Computed values

When BaP8 (P-1) is calculated with the study of doping limits (r2SCAN+rVV10, against HSE06's band edges), the n-type dopability limit below the conduction-band minimum (CBM) is -0.08 eV and the p-type doping limit above the VBM is -0.38 eV.
We ran r2SCAN meta-GGA on the He interstitial in tantalum iron silicide (TaFeSi) (Pnma) and found that its binding energy (BE) of one additional He atom is -4.61 eV, its partial atomic volume of a single added He atom is 7.7 Å³ and its change in total magnetic moment of the cell on adding one He atom is 0.30 μB.